## α-CuInSe2, (110) slab, slab thickness = 6.1 Å
MACE-MPA-0 (machine-learned potential) results
surface energy per unit area: 0.33 J m-2

## rhombohedral Sb in R-3m, (11-20) surface, 17.3 Å film
GGA-PBEsol results
surface energy per unit area: 0.54 J m-2

## TiNbAlC in No. 187, (11-20) slab, slab thickness = 4.6 Å
GGA-PBE results
remark: doubtful: it includes the strain energy of another functional's geometry
surface energy per unit area: 2.55 J m-2

## NbAs2 in No. 12, (100) slab, slab thickness = 16.4 Å
GGA-PBE results
surface energy per unit area: 1.43 J m-2

## stishovite (SiO2) in No. 136, (110) slab, slab thickness = 14.8 Å
GGA-PBE results
remark: doubtful: it includes the strain energy of another functional's geometry
surface energy per unit area: 1.09 J m-2
measured: SiO2 (amorphous): mean surface energy 0.26 J/m² (siloxane (Si-O-Si) surface)

## PdNi4 in No. 12, (100) slab, slab thickness = 7.2 Å
EAM (force field) results
surface energy per unit area: 1.81 J m-2

## ZrO2 in P42/nmc, (101) surface, 11.8 Å film
r2SCAN+D3(BJ) results
surface energy per unit area: 1.48 J m-2
measured: ZrO2 (tetragonal, P42/nmc): mean surface energy 0.9 J/m² (nanostructure, surface enthalpy, nanocrystalline samples, area from XRD crystallite size, oxide melt solution calorimetry)

## YScAs2 in No. 123, (110) slab, slab thickness = 11.2 Å
PET-MAD-S 1.6 (machine-learned potential) results
surface energy per unit area: 0.73 J m-2

## tetrataenite (NiFe), (110) slab, slab thickness = 8.7 Å
EAM (force field) results
surface energy per unit area: 1.70 J m-2

## BiSi2NbO8 in I-4m2, (100) surface, 3.4 Å film
SevenNet-0 (machine-learned potential) results
surface energy per unit area: 0.49 J m-2

## HfPtSi in No. 62, (001) slab, slab thickness = 18.7 Å
vdW-DF2 results
remark: doubtful: it includes the strain energy of another functional's geometry
surface energy per unit area: 1.82 J m-2

## L11 NiCu in No. 166, (10-10) slab, slab thickness = 6.4 Å
MEAM (force field) results
surface energy per unit area: 1.58 J m-2

## BaPb3 in R-3m, (0001) surface, 5.7 Å film
GGA-PBE results
remark: doubtful: it includes the strain energy of another functional's geometry
surface energy per unit area: 0.28 J m-2

## B27 TiSi, (100) slab, slab thickness = 6.5 Å
vdW-DF-cx results
remark: doubtful: it includes the strain energy of another functional's geometry
surface energy per unit area: 2.73 J m-2

## NiPdSi in F-43m, (110) surface, 5.9 Å film
PET-OMat-S (machine-learned potential) results
surface energy per unit area: 1.31 J m-2

## Zn2SSe in No. 8, (010) slab, slab thickness = 3.9 Å
DFT-LDA results
remark: doubtful: it includes the strain energy of another functional's geometry
surface energy per unit area: 0.56 J m-2

## TaNb3 in No. 225, (110) slab, slab thickness = 4.6 Å
GGA-PBEsol results
surface energy per unit area: 2.40 J m-2

## WMoC in No. 18, (010) slab, slab thickness = 10.5 Å
GGA-PBE results
surface energy per unit area: 3.28 J m-2

## CdMnS2 in No. 31, (100) slab, slab thickness = 4.1 Å
GGA-PBE results
surface energy per unit area: 0.33 J m-2

## CaMg2Bi2 in No. 164, (0001) slab, slab thickness = 15.2 Å
PET-OMat-S+D3(BJ) (machine-learned potential) results
surface energy per unit area: 0.70 J m-2

## vacancy-ordered double perovskite Cs2MoCl6 in Fm-3m, (111) surface, 12.2 Å film
MACE-MPA-0 (machine-learned potential) results
surface energy per unit area: 0.05 J m-2

## monoclinic Cr3Se4, (110) slab, slab thickness = 7.0 Å
RPBE results
remark: doubtful: it includes the strain energy of another functional's geometry
surface energy per unit area: 0.45 J m-2

## Heusler NbRu2Al, (110) slab, slab thickness = 4.4 Å
GGA-PBE results
surface energy per unit area: 2.37 J m-2

## TaTiRu2 in No. 123, (110) slab, slab thickness = 8.7 Å
PET-OMat-S (machine-learned potential) results
surface energy per unit area: 2.23 J m-2

## TlInBi2 in No. 51, (100) slab, slab thickness = 4.8 Å
revPBE results
remark: doubtful: it includes the strain energy of another functional's geometry
surface energy per unit area: 0.10 J m-2

## zinc-blende ZnSe, (110) slab, slab thickness = 10.1 Å
GGA-PBE results
surface energy per unit area: 0.31 J m-2
measured: surface energy 0.6 J/m² ((110) face, fracture energy, fracture experiments)

## NbCu in No. 194, (10-10) slab, slab thickness = 6.9 Å
PET-OMat-S (machine-learned potential) results
surface energy per unit area: 1.01 J m-2

## rock-salt BaTe in Fm-3m, (110) surface, 5.0 Å film
GGA-PBE results
surface energy per unit area: 0.40 J m-2

## orthorhombic MgGeN2 in No. 33, (010) slab, slab thickness = 10.0 Å
GGA-PBE results
surface energy per unit area: 1.62 J m-2

## AlGaAs2 in P4/mmm, (110) surface, 13.4 Å film
SCAN results
remark: doubtful: it includes the strain energy of another functional's geometry
surface energy per unit area: 0.47 J m-2

## MgCdZn2S4 in No. 156, (11-20) slab, slab thickness = 3.9 Å
GGA-PBEsol results
surface energy per unit area: 0.41 J m-2

## ReSTe in No. 216, (001) slab, slab thickness = 5.1 Å
GGA-PBE results
surface energy per unit area: 0.51 J m-2